Simulation summary

With r²SCAN, we obtain for BaCdLa2O5 (No. 71) a ΔH_f of -2.9 eV/atom.
With GGA-PBEsol, we obtain for ScTiS (No. 129) a ΔH_f of -1.3 eV/atom.
Calculations on Rb2AuCuTe2 (P-6m2) with GGA-PBEsol yield a ΔH_f of -0.6 eV/atom.
Calculations on Cs2Y2MgZnSe6 (No. 38) with optB88-vdW (remark: doubtful: it includes the strain energy of another functional's geometry) yield a ΔH_f of -1.7 eV/atom.
With GGA-PBEsol, we obtain for Ba3LaN4 (No. 139) a ΔH_f of -0.4 eV/atom.
With GGA-PBEsol, we obtain for Zr3HfSi4 (No. 6) a ΔH_f of -1.0 eV/atom.
With TM, we obtain for Ag2HgSnSTe3 (No. 8) a ΔH_f of -0.1 eV/atom.
Calculations on LiFeF6 (P312) with HSE yield a ΔH_f of -2.1 eV/atom.